Simulation summary

SnInMg6 [P4/mmm, No. 123] by HSE03 (remark: doubtful) => electronic DOS in a window of about ±0.4 eV centered on the Fermi energy 0.400 states/eV per atom
Co5V3 [Cmmm, No. 65], neutral Co vacancy (site 1 of 3), 32 atoms/cell by BEEF-vdW => electronic DOS in a window of about ±0.4 eV centered on the Fermi energy 1.165 states/eV per atom, M_tot per cell 0.000 μ_B, highest spin magnetic moment among all atomic sites 0.000 μ_B
Pa3P4 [I-43d, No. 220], neutral Pa vacancy, 28 atoms/cell by r2SCAN => electronic DOS in a window of about ±0.4 eV centered on the Fermi energy 1.126 states/eV per atom
RhNiPt3 [Cm] by PBEsol (remark: doubtful: the average over energy may be far from the value at the Fermi level itself, and can even change the other way) => electronic DOS in a window of about ±0.4 eV centered on the Fermi energy 1.583 states/eV per atom
OsLiBa2O6 [Fm-3m, No. 225] by r2SCAN => electronic DOS in a window of about ±0.4 eV centered on the Fermi energy 0.557 states/eV per atom
AgSn [P6_3/mmc, No. 194] by PBEsol => electronic DOS in a window of about ±0.4 eV centered on the Fermi energy 0.378 states/eV per atom
GaCo4Y2Ge3 [P-4m2, No. 115], Si substitutional on Ga, substitution level 1/4 by PBEsol => electronic DOS in a window of about ±0.4 eV centered on the Fermi energy 0.771 states/eV per atom
Ga3Hf5 [P6_3/mcm, No. 193], neutral interstitial Ga, 32 atoms/cell by PBEsol => electronic DOS in a window of about ±0.4 eV centered on the Fermi energy 0.785 states/eV per atom
AlCuPt2 [P4/mmm, No. 123], Ni substitutional on Cu, substitution level 1/8 by MVS => electronic DOS in a window of about ±0.4 eV centered on the Fermi energy 0.279 states/eV per atom
AlLa [Cmcm, No. 63], Cd substitutional on Al (4-fold site), 6.25% Cd doping by r2SCAN => electronic DOS in a window of about ±0.4 eV centered on the Fermi energy 0.612 states/eV per atom
GaZr2N [P6_3/mmc, No. 194], neutral Ga vacancy, 32 atoms/cell by mBEEF => electronic DOS in a window of about ±0.4 eV centered on the Fermi energy 0.405 states/eV per atom
Pt3LaB [P4mm, No. 99] by WC => electronic DOS in a window of about ±0.4 eV centered on the Fermi energy 0.186 states/eV per atom
HfRuRhIn [F-43m] by PBEsol => electronic DOS in a window of about ±0.4 eV centered on the Fermi energy 0.191 states/eV per atom
Al2GaC [P6_3/mmc, No. 194], Si substitutional on Ga, 25% Si doping by PBEsol => electronic DOS in a window of about ±0.4 eV centered on the Fermi energy 0.230 states/eV per atom
ZnAu3Ba4 [Pmm2, No. 25], In substitutional on Zn, substitution level 1/4 by PBEsol => electronic DOS in a window of about ±0.4 eV centered on the Fermi energy 0.732 states/eV per atom
CoFeSi [P-62m, No. 189] by HSE06 => electronic DOS in a window of about ±0.4 eV centered on the Fermi energy 0.276 states/eV per atom, spin polarization P close to the Fermi level -15.57 %, highest spin magnetic moment among all atomic sites 2.886 μ_B